Al6Ge5 (space group R-3c), substitutional chlorine on the aluminum site, substitution level 1/24 by r²SCAN+rVV10 -> energy of substitution 0.21 eV
calcium scandium oxide (space group I4_1/amd), substitutional selenium on the oxygen site, substitution level 1/16 by MACE-MPA-0+D3(BJ) (machine-learned potential) -> energy of substitution 4.32 eV
Pd3Na2O4 (space group Immm), substitutional gallium on the palladium site (site 2 of 2), substitution level 1/12 by PBEsol -> energy of substitution -1.59 eV
triiron tetraoxide (space group Amm2), substitutional boron on the iron site (site 1 of 2), substitution level 1/18 by PBEsol (remark: doubtful: it relaxed to a cell whose proportions differ from the given one's by over 8%) -> energy of substitution -0.11 eV
SnFBr (space group P21/m), Cl substituting for F, 1 in 12 by HSE06 (remark: doubtful: it includes the strain energy of another functional's geometry) -> energy of substitution 2.11 eV
GaPtSc (space group Pnma), substitutional tantalum on the scandium site, substitution level 1/8 by HSE06 -> energy of substitution 1.91 eV
Sr2Ca6Ir (space group Fm-3m), Pt substituting for Ir, 1 in 4 by optB88-vdW (remark: doubtful: it includes the strain energy of another functional's geometry) -> energy of substitution -1.20 eV
Mo2V2Ge3Si5 (space group Amm2), substitutional hafnium on the vanadium site (next to 3 Ge and 7 Si), substitution level 1/6 by r²SCAN+rVV10 -> energy of substitution 0.44 eV
TiRh3 (space group Pm-3m), Ga substituting for Ti, 1 in 8 by HSE06 (remark: doubtful: it includes the strain energy of another functional's geometry) -> energy of substitution 1.32 eV
iron trigallide (space group P4_2/mnm), substitutional niobium on the iron site, substitution level 1/8 by BEEF-vdW (remark: doubtful: it includes the strain energy of another functional's geometry) -> energy of substitution 1.48 eV
Pt6Ga8Ge (space group R-3), Ni substituting for Pt, 1 in 12 by PBEsol -> energy of substitution 0.58 eV
Al8Mo3 (space group C2/m), substitutional gold on the molybdenum site (11-fold site), substitution level 1/9 by PBEsol -> energy of substitution 0.80 eV
IrCa4 (space group I4_1/amd), substitutional ruthenium on the iridium site, substitution level 1/6 by r2SCAN -> energy of substitution 1.74 eV
LiO8 (space group P-1), Mg substituting for Li, 1 in 4 by r²SCAN+D3(BJ) (remark: doubtful: a missing or small moment may come from starting with too little spin, or none) -> energy of substitution -1.13 eV
AgLaFr2Br6 (space group Fm-3m), substitutional sulfur on the bromine site, substitution level 1/18 by r2SCAN -> energy of substitution 2.60 eV
Mo4NbTaP6 (space group P-6m2), substitutional antimony on the phosphorus site (next to 3 Mo and 3 Ta), substitution level 1/18 by r²SCAN+SOC (remark: doubtful: it includes the strain energy of another functional's geometry) -> energy of substitution 2.74 eV